DFT results

Task: estimate the r²SCAN result for Na migration by the vacancy mechanism in CuAl2 (space group I4/mcm) (on Al's site, paired with a vacancy of Al) (remark: not checked against measurements).
Answer: solute–vacancy binding energy (positive = attractive) 0.96 eV

Q: What does RPBE-D3//r2SCAN+rVV10 give for MeOH adsorbed on bare bixbyite Y2O3(111) (coverage 0.52 per nm², reacted: split into CH3O (on Y) and H (on O), 1 O-H bond opened) (remark: other products may be lower)?
A: The E_ads for reactive adsorption from the gas phase (negative if exothermic) is -2.06 eV.

Q: What does scalar-relativistic r2SCAN give for the Si + Rh system (two neutral atoms in free space) (energetically most favorable electronic state identified)?
A: The ε_HOMO(R = 0.5 Å) is -5.70 eV, the ε_HOMO(R = 0.6 Å) is -5.04 eV, the ε_HOMO(R = 0.7 Å) is -4.98 eV, the ε_HOMO(R = 0.8 Å) is -5.38 eV, the ε_HOMO(R = 0.9 Å) is -4.68 eV and the ε_HOMO(R = 1 Å) is -3.48 eV.

Task: estimate the r2SCAN+rVV10 result for a freestanding (110)-oriented ZrO2 thin film 8 cation layers thick, cut from the ferroelectric orthorhombic Pca2_1 phase (c is the polar axis, O adatoms bound as peroxide, 1 per 37 Å² on each surface) (remark: not checked against measurements).
Answer: average Bader charge on the cations of cation plane 1, counting inwards from the surface (mean of the two sides) 2.62 e, average Bader charge on the cations of cation plane 2, counting inwards from the surface (mean of the two sides) 2.67 e, average Bader charge on the cations of cation plane 3, counting inwards from the surface (mean of the two sides) 2.69 e and average Bader charge on the cations of cation plane 4, counting inwards from the surface (mean of the two sides) 2.68 e

Q: What does ωB97X-D3(BJ) give for gaseous Cu(allyl) (name: (allyl)copper)?
A: The shortest Cu–C bond length (central atom to ligand) is 1.924 Å and the largest Cu–C separation between centre and ligand is 3.727 Å.

Q: What does PBE0-D3(BJ)//ωB97X-D3(BJ) give for the gas-phase abstraction Pt(MeCp)(CH3)3 + H → Pt(MeCp)(CH2)(CH3)2 + H2 (remark: the same calculation in ωB97M-V missed its lab check on transition metals' reaction enthalpies)?
A: The H(products) − H(reactants) at 298 K is -13.1 kJ/mol.

Task: estimate the r2SCAN+rVV10 result for the reaction O-H* + HfCp2Cl2 → O-Hf(C5H5)2Cl* + HCl (HfCp2Cl2 = dichlorobis(cyclopentadienyl)hafnium) at a full inhibitor layer of bis(dimethylamino)dimethylsilane (bound by SiMe2(NMe2)2 + H* → SiC4H12N* + C2H7N; 2.1 per nm²) on amorphous SiO2 surface with an OH density of 4.1 nm⁻² (cell footprint 1.45 nm²) (remark: not checked against measurements; one patch of a glass that a learned potential made; the slab has a lower form).
Answer: ΔE, separated reactants → adsorbed products 0.83 eV and ΔEr for non-interacting reactants going to non-interacting products 1.08 eV

Task: estimate the r2SCAN+rVV10 result for a single Cu adatom at a close-packed step of Ir(100).
Answer: nearest-neighbour distance to Ir at the foot of the step 2.52 Å, Bader charge at the step's foot 0.30 e and magnitude of the Hirshfeld spin moment at the step's foot 0.00 μB

Task: estimate the PBE0-D3(BJ)//ωB97X-D3(BJ) result for the Se(OH)⁻ + OH channel of dissociative attachment to Se(OH)2 in the gas phase (remark: not checked against measurements).
Answer: thermodynamic energy threshold E_thr at 0 K 1.13 eV

Task: estimate the CCSD(T)//ωB97X-D3(BJ) result for the gas-phase dissociation TiCl(OMe)2 → TiCl(OMe) + OCH3 (remark: not checked against measurements).
Answer: bond dissociation energy D_0 4.82 eV

Q: What does RPBE//rev-vdW-DF2 give for the reaction Mo((CH3)3CN)2Cl2(g) + 2 AlH3(N(CH3)3)(g) → Mo(s) + 2 AlCl(g) + 3/2 CH3C(CH2)CH3(g) + 2 N(CH3)3(g) + 2 HCN(g) + 5 H2(g) (remark: this method missed its lab check, putting depositions too far uphill)?
A: The ZPE-uncorrected reaction energy (electronic energies only) is 5.34 eV, the Gibbs free energy of reaction at 200 °C and 1 bar partial pressure of each gas is -1.92 eV, the Gibbs free energy of reaction at 300 °C and 1 bar partial pressure of each gas is -3.24 eV and the Gibbs free energy of reaction at 400 °C and 1 bar partial pressure of each gas is -4.57 eV.

Task: estimate the transition-state theory on HSE06-D3(BJ)//r2SCAN+rVV10 result for the reaction MoF6 → MoF5* + F* at a full inhibitor layer of butylphosphonic acid (bound by BuPO3H2 + OH* → PC4H10O3* + H2O; 5.4 per nm²) on amorphous Al2O3 surface with an OH density of 7.2 nm⁻² (surface cell area 1.11 nm², p = 10 Pa) (remark: not checked against measurements; from a constrained structure, not a true saddle; one patch of a glass that a learned potential made; the final products' energy is unknown; the reference layer relaxed to a lower form; the slab has a lower form; with estimated vibrations).
Answer: log10 of the site-normalised net rate (s⁻¹) at 250 °C, parallel reactions not considered -56.4, log10 of the site-normalised net rate (s⁻¹) at 400 °C, parallel reactions not considered -44.1 and log10 of the site-normalised net rate (s⁻¹) at 550 °C, parallel reactions not considered -36.3

Q: What does optB88-vdW//rev-vdW-DF2 give for the reaction CH3OH* → CH2OH* + H* on Ni/Si-terminated NiSi(111) (remark: not checked against measurements)?
A: The energy of reaction with all species adsorbed separately is -0.43 eV.

Q: What does r²SCAN give for an O atom (bonded to 2 Ga and 1 Zn at 1.82 to 1.95 Å) in gallium zinc oxide (amorphous, 1 Ga per 2 Zn) (melt-quench model no. 2, without defects) (remark: such values missed their lab check; a learned potential made the glass)?
A: The ¹⁷O quadrupolar coupling constant C_Q is 5.01 MHz and the electric field gradient asymmetry parameter is 0.69.

Q: What does r2SCAN+rVV10 give for perovskite SrTiO3 containing 1 Sr vacancy and 2 interstitial H per 4 formula units (most stable configuration found, fully relaxed, monoclinic Cm, pseudocubic a ≤ b ≤ c) (remark: not checked against measurements; from finite fields, so perhaps 2-3% low)?
A: The electronic dielectric constant along a is 5.26, the high-frequency relative permittivity ε∞ in the b direction is 4.95 and the optical-frequency dielectric constant for E ∥ c is 4.53.

Q: What does PBEsol ΔSCF on r2SCAN+rVV10 geometries give for a C atom (bonded to 3 H and O; one of 3 alike) of gaseous (cyclopentadienyl)trimethoxotitanium (TiCp(OMe)3) (single molecule in vacuum)?
A: The vacuum-referenced C 1s core-level binding energy calibrated against one experimental peak is 291.74 eV and the C 1s XPS peak shift in binding energy, referenced to C with 4 bonded H neighbours in CH4 vapour is 0.90 eV.

Task: estimate the DD-PBE0 on HSE06 geometries result for the F_C defect in 4H-silicon carbide (space group P63mc, #186) (polytype: 4H, site: C (k), charge: +2, electron spin: 1/2, symmetry: ~Cs) (remark: this charge is never the stable one).
Answer: N↑ − N↓ summed over all C atoms 0.20 electrons, N↑ − N↓ summed over all F atoms 0.12 electrons and N↑ − N↓ summed over all Si atoms 0.68 electrons

Q: What does transition-state theory on PBE0-D3(BJ) give for the gas-phase reaction TiCp(NMe2)3 + NH3 → TiCp(NH2)(NMe2)2 + HNMe2 (remark: not checked against measurements; the barrier from the reactants' complex may be much higher)?
A: The lg(k′/s⁻¹) at 200 °C and 100 Pa coreactant partial pressure, pseudo-first-order is -6.4, the lg(k′/s⁻¹) at 300 °C and 100 Pa coreactant partial pressure, pseudo-first-order is -5.0 and the lg(k′/s⁻¹) at 400 °C and 100 Pa coreactant partial pressure, pseudo-first-order is -4.0.

Task: estimate the r2SCAN+rVV10 result for B and Gd co-doped wurtzite AlN (8.33% and 8.33% of cation sites, respectively) (stress-free, Al40B4Gd4N48 SQS supercell, one configuration).
Answer: open-circuit longitudinal sound velocity along the c axis 9.50 km/s

Q: What does RPBE//rev-vdW-DF2 give for splitting of chemisorbed SiH3OCH3 into adsorbed SiH2OCH3 and a hydrogen adatom on Si-terminated NbSi2(10-12)?
A: The activation barrier relative to the adsorbed reactant is 0.04 eV and the apparent activation energy relative to the gas-phase reactant is -0.22 eV.

Task: estimate the CCSD(T)//ωB97X-D3(BJ) result for dissociative ionization of gas-phase CH2ClI by electron impact to give CH2I⁺ + Cl + 2e⁻.
Answer: thermodynamic energy threshold E_thr at 0 K 11.57 eV

Task: estimate the r2SCAN ΔSCF result for the O_N–v_N pair in wurtzite aluminum nitride (charge 0, atom: N with 4 Al at 1.88 to 1.93 Å, 3.0 Å from the defect) (remark: such values missed their lab check).
Answer: N 1s binding energy shift with respect to the pristine bulk 0.00 eV, initial-state term of ΔEB(N 1s) (defective minus perfect crystal) 0.19 eV and final-state term of the N 1s CLS (referenced to the defect-free bulk) -0.19 eV

Q: What does GGA-PBEsol give for the F_C defect in cubic diamond (carbon) (charge-neutral, 1 unpaired spin) (remark: its small supercell probably lowers the symmetry; from a small supercell, whose images affect the defect strongly)?
A: The dNN(F–C) is 1.39 Å, the F–C stretching force constant for the nearest C atom is 12.3 eV/Å², the F–C distance to the 2nd nearest C atom is 1.93 Å, the F–C stretching force constant for the 2nd nearest C atom is 3.8 eV/Å², the F–C distance (3rd nearest C atom) is 1.97 Å and the spring constant for stretching between fluorine and the 3rd closest carbon atom is 4.2 eV/Å².

Task: estimate the r2SCAN+rVV10 result for the reaction Al(CH3)3(g) → Al(CH3)2* + CH3* (dissociative adsorption) at the two atoms of one dimer (bare As and bare As) on clean GaAs(001) with the β2(2×4) reconstruction (for a top dimer in a 2.55 nm² periodic cell).
Answer: change in activation energy on including ZPE, with the adsorbed state as the initial state -0.01 eV, zero-point vibrational contribution to the energy of the activated complex, relative to the separated reactants 0.06 eV, ΔE_ZPE of adsorption, prior to reaction 0.07 eV and difference in zero-point energy between the product and the separated reactants (product minus reactants) 0.09 eV

Task: estimate the GGA-PBEsol result for CaBe2Ge2-type SrPd2Sb2 (after r2SCAN structural relaxation).
Answer: ρ₀λ product along a (constant mean free path approximation) 14.7 ×10⁻¹⁶ Ω m², ρ₀λ product along c (constant mean free path approximation) 40.4 ×10⁻¹⁶ Ω m² and ρ0λ from the directionally averaged conductivity in the constant-mean-free-path approximation 18.7 ×10⁻¹⁶ Ω m²

Task: estimate the HSE result for O_i in a-In-Ga-Zn-O (In:Ga:Zn = 4:2:3) (peroxo species when q = 0, r(O–In) = 2.11, 2.29 Å and, for the partner atom, r(O′–In) = 2.17, 2.21 Å) (remark: a learned potential made the glass; not checked against measurements, and a related check on crystals missed; the RPA puts such levels lower in energy; one site in one model).
Answer: (-2/0) CTL below the CBM 0.55 eV

Q: What does harmonic transition-state theory on optB88-vdW//rev-vdW-DF2 give for the surface reaction Ta(CH3)3Cl2_ads → Ta(CH3)2Cl2_ads + CH3_ads on Al3Ta(110), Al termination (remark: the same calculation in rev-vdW-DF2 missed its lab check on barriers; an adsorbed state has a lower form, perhaps behind a barrier; DFT didn't follow the whole path)?
A: The log10 of the rate constant of the forward reaction in s⁻¹ at 200 °C is 6.4, the log10 of the rate constant of the forward reaction in s⁻¹ at 300 °C is 7.1 and the log10 of the rate constant of the forward reaction in s⁻¹ at 400 °C is 7.6.

Task: estimate the PBEsol + Boltzmann transport with electron-phonon scattering result for CsCl-type CaTl (remark: the same calculation in r2SCAN missed its lab check on Hall coefficients for a constant mean free path).
Answer: initial slope dρ_H/dB of the ordinary Hall resistivity at 295 K (negative if electron-like) 0.829 ×10⁻¹⁰ m³/C and Hall mobility limited by electron-phonon scattering at T = 295 K 5.6 cm² V⁻¹ s⁻¹

Q: What does transition-state theory on rev-vdW-DF2//r2SCAN+rVV10 give for the reaction [C3H8N]* + Hf(NMe2)4 → NMe2* + [C3H8N]Hf(NMe2)3* (Hf(NMe2)4 = tetrakis(dimethylamido)hafnium) at a full inhibitor layer of trimethylamine (bound by NMe3 → C3H8N* + ½ H2; 3.4 per nm²) on clean W(110) (surface cell area 1.48 nm², p = 10 Pa) (remark: not checked against measurements; a structure isn't fully relaxed; from a constrained structure, not a true saddle; with estimated vibrations)?
A: The log10(k/s⁻¹) from the adsorbed state at 250 °C is -16.0.

Q: What does PBEsol ΔSCF on r2SCAN geometries give for the v_N defect in sinoite (disilicon dinitride oxide) (charge -1, atom: N with 3 Si at 1.70 to 1.93 Å, 2.8 Å from the defect) (remark: such values missed their lab check)?
A: The N 1s binding energy shift with respect to the pristine bulk is -1.49 eV.

Task: estimate the r2SCAN + Landauer transport result for Ti substituting for Si at the Σ11 (113)[1-10] symmetric tilt grain boundary in fluorite CoSi2 (areal solute density 1.07 atoms/nm²) (remark: this method missed its lab check on pure metals' clean boundaries; may not be converged).
Answer: excess specific resistance relative to the clean boundary 0.28 fΩ m², specific resistance 2.27 fΩ m², R̄ 64.5 % and area-normalized Landauer conductance 0.2847 ×10¹⁵ S/m²

Q: What does RPBE ΔSCF on r2SCAN+rVV10 geometries give for a surface Al atom (bonded to 6 Ru and 4 Al, and to B of the adsorbate; level with the adsorbate-free surface's top heavy atom) beside intact adsorbed BH3 on bare RuAl(110) (coverage 1.00 per nm²) (remark: its lab check passed, but had no case like this; partly dissociated, with a bond stretched by over 18%; its calibration, in a metal, may not carry over)?
A: The Al 2p3/2 core-level binding energy (CLBE, Fermi-level reference, aligned to one measured peak) is 71.99 eV.